Computed values

The (116) surface of BeSiB2 [I41/amd] was studied in r2SCAN, where its work function equals 4.90 eV.

Within r²SCAN+rVV10, Ca4P2I [R-3m] is found to have a formation energy of -1.36 eV per atom.

The (10-11) surface of beta-Nb2N [P-31m] was studied in r2SCAN, where its work function equals 3.38 eV.

Within r2SCAN, a (017)-oriented Ac3Cu4Si4 surface [Immm] is found to have a surface energy of 1.04 J/m².

Within r²SCAN+rVV10, against HSE06's band edges, As on Se's site in In2SeS2 [Cc] is found to have a defect's donor level, below the conduction-band bottom of 1.06 eV, a defect's acceptor level, above the valence-band top of 1.35 eV, a defect's deepest level, from the nearer band edge of 1.06 eV, a peak energy of the acceptor's emission of 0.65 eV and a defect's classical barrier to capture of 0.19 eV.

inverse spinel Al2MgO4 [P4122] was studied in r2SCAN, where its calculated band gap equals 6.08 eV.

Ta2ZnN [P-3m1] was studied in r2SCAN, where its volume equals 13.8 Å³ per atom.

CsKIn2F6 [Cm] was studied in r²SCAN+rVV10, where its depth of the self-trapped hole's level equals 2.63 eV and its hole self-trapping energy equals 1.23 eV.

Within r2SCAN, a (21-31)-oriented CoNNi6 surface [R-3] is found to have a surface energy of 2.05 J/m².

Within r2SCAN, CHf4O10 [P-1] is found to have a formation energy of -3.25 eV per atom.

Within PBEsol, N5Ti4Zr [I4/m] is found to have a volume of 9.8 Å³ per atom.

Within r2SCAN, the H interstitial in C4NNb5 [I4/m] is found to have a binding energy of one added H atom of -1.77 eV, a volume that one added H atom takes up of 6.9 Å³ and a change of the cell's net moment with one H atom added of 0.00 μB.

N4SrZr3 [R-3m] was studied in r2SCAN, where its mean surface energy of the equilibrium shape equals 1.20 J/m², its share of the equilibrium shape on its main form of face equals 77 %, its flatness of the equilibrium shape equals 1.2, its elongation of the equilibrium shape equals 1, its sphericity of the equilibrium shape equals 0.84 and its formation energy of a 5 nm particle equals -1.616 eV per atom.

Mo2Ru2Ti3 [R-3m] was studied in r2SCAN, where its net magnetic moment equals 0.00 μB per atom.

Within r²SCAN+rVV10, a (10-2)-oriented Nb5S12Zn surface [P2/c] is found to have a surface energy of 0.36 J/m².

Within HSE06, Cd7Hg8O16Pd [P21/m] (NM calculation) is found to have a calculated band gap of 1.07 eV.